Simulation summary

Crystal, Space group, System, Method, Remark, Result
TaVO5, P21/m, "(010) surface, 9.3 Å film", DFT (PBE), -, electron affinity 5.21 eV
trigonal Mg3SSe2 (10-10), "P-3m1, No. 164", 9.8 Å film, DFT (PBEsol), -, ionization potential 4.28 eV
hexagonal MoP (11-20), "P-6m2, No. 187", 8.0 Å film, DFT (PBE), doubtful: it includes the strain energy of another functional's geometry, surface energy 2.43 J/m²
cubic ordered CsCd0.5Hg0.5Cl3, "Fm-3m, No. 225", -, RPBE, -, mean electron effective mass 0.20 electron masses
γ-InSe, R3m, "sheet, 1 layer", PBE+D3(BJ), -, cleavage energy 0.31 J/m²
orthorhombic ordered NbAl2.5Ga0.5, "C222, No. 21", -, MACE-MPA-0 (machine-learned potential), -, formation energy -0.42 eV per atom
θ-Al2O3, -, "substitutional Ge impurity at the Al site (4-fold site), 25% Ge", DFT (PBE), -, lattice constant a 12.23 Å; lattice constant b 2.937 Å; lattice constant c 5.974 Å; mean distance from the doped site to its 4 nearest neighbours 1.919 Å; change in volume per atom 6.677 %
rhombohedral ZnMg3N, "R-3m, No. 166", "neutral N vacancy, 40-atom cell, from the pure elements", DFT (PBE), doubtful, formation energy 1.17 eV
MnCl2, C2/m, "Se substituting for Cl, 1 in 24", rVV10, -, net spin moment of the cell 1 μB; largest spin moment on one atom 4.331 μB
hexagonal La2O2S, P-3m1, "(10-11) surface, 9.3 Å film", DFT (PBEsol), -, electron affinity 2.00 eV
PdSb2, C2/c, "(001) surface, 15.0 Å film", LAK, doubtful: it includes the strain energy of another functional's geometry, surface energy 0.82 J/m²
orthorhombic NiFeB2 (0 1 0), "Pmn2_1, No. 31", 15.3 Å film, DFT-LDA, doubtful: it includes the strain energy of another functional's geometry, surface energy 3.24 J/m²
cubic W3Ag, "Fm-3m, No. 225", -, SevenNet-0 (machine-learned potential), doubtful: the cell and its end members may not have kept one structure, energy of mixing from W and Ag in the Im-3m structure 494.0 meV/atom
rhombohedral Bi2W3Hf3, "R32, No. 155", -, AM05, -, calculated band gap 0.00 eV
rhombohedral ordered Hg0.5Zn0.5S0.5Se0.5, "R3m, No. 160", -, r2SCANh+D4, -, calculated widest gap near the Fermi level 0.792 eV; calculated gap between filled and empty levels 0.792 eV
Al3Zn2, -, "(010) thin film, about 14 Å thick ({110} on the underlying cubic axes)", PBEsol+D3(BJ), doubtful, density of states within about 0.2 eV of the Fermi level 0.348 states/eV per atom